Simulation summary

Q: What does HSE06-D3(BJ)//r2SCAN+rVV10 with a ωB97M-V cluster correction give for the reaction N-H* + B(NMe2)3 → N-B(NMe2)2* + HNMe2 (first ligand exchange) on β-Si3N4(0001) with 6.0 NH2 and 6.0 NH per nm² (1.50 nm² cell) (remark: not checked against measurements)?
A: The pre-reaction adsorption energy (negative = energetically favorable) is -0.78 eV, the reaction energy with reactants and products at infinite separation is -0.09 eV, the reaction energy from isolated reactants to adsorbed products (before desorption) is -0.45 eV and the energy required to desorb the gaseous product is 0.36 eV.

Task: estimate the HSE06-D3(BJ)//r2SCAN+rVV10 with a ωB97M-V cluster correction result for the reaction O-InMe2* + H2Se → O-InMe(SeH)* + CH4 (co-reactant's ligand exchange; following O-H* + InMe3 → O-InMe2* + CH4; the grafted In is bonded to one O and one OH of the surface) on α-cristobalite SiO₂(101) with a single-silanol surface concentration of 4.9 × 10¹⁴ cm⁻² (1.63 nm² supercell) (remark: not checked against measurements).
Answer: pre-reaction adsorption energy (negative = energetically favorable) -0.43 eV, reaction energy with reactants and products at infinite separation -1.44 eV, reaction energy from isolated reactants to adsorbed products (before desorption) -1.57 eV and energy required to desorb the gaseous product 0.13 eV